Computed values

crystal, space group, case, theory, remark, result
KNaSn2Cl6, R3, "(01-12) surface, another cut", r2SCAN+rVV10, -, E_surf 0.24 J/m^2
trigonal LiLuMg12Se13S, P3m1, -, r2SCAN+rVV10, -, V/N 20.6 Å3/atom
Ti9N8, P-31m, -, r²SCAN, -, compression modulus 264 GPa
PbZnF6, R-3, -, HSE06, or more, "minimum vertical separation between the two lowest conduction bands near the CBM (HSE06) 3 eV; minimum vertical separation between the two lowest conduction bands near the CBM (HSE06, up to 5 eV) 5.00 eV"
tetragonal NdCoSb2, P4/nmm, -, r²SCAN, -, mass per unit volume 7.82 g/cm3; energy relative to competing phases 87 meV per atom; density of states at the Fermi level 0.38 per eV per atom
monoclinic LiSc(OCN)2(OH)2, Cm, -, HSE06, -, calculated minimum vertical gap between the valence and conduction bands 5.59 eV; mass per unit volume 1.97 g/cm3; energy relative to competing phases 143 meV per atom
monoclinic LiCuFeSnS4, Pc, -, r²SCAN, -, rigidity modulus 23 GPa; Young's modulus 60 GPa
tetragonal RbTe2, I4/mmm, -, r²SCAN, -, photon-energy span of the optically clear window above the lowest-lying plasmon mode 0.18 eV; width of the spectral range with hyperbolic behavior 3.72 eV; CIELAB chroma C*ab 0.0; L* 86; CIELAB a* 0.00; CIE b* 0.0
kotulskite (palladium monotelluride), P63/mmc, (10-11)-oriented surface, r²SCAN, -, work function Φ 4.82 eV
cubic BaZrO3, Pm-3m, -, "PBEsol, of the electrons alone, at long wavelengths", -, index of refraction 2.221; optical anisotropy Δn 0.000
AgIn5, P4/mmm, -, "r2SCAN, with independent particles", -, k_film(193 nm) 1.66; film RI at 193 nm 0.26
orthorhombic CaNiGa2, Cmcm, -, r2SCAN+rVV10, -, compression modulus 70 GPa